Computed values

formula & system & theory & remark & energy of reaction with all species adsorbed separately [eV] \\
\hline
reaction Rh(CH3C(O)CHC(CH2)O)(cod)* → Rh(cod)* + CH3C(O)CHC(CH2)O* on Rh(100) & cod: 1,5-cyclooctadiene & RPBE//rev-vdW-DF2 & this method puts whole depositions too far uphill; a bond is so stretched that an adsorbate may be little more than its pieces & -0.56 \\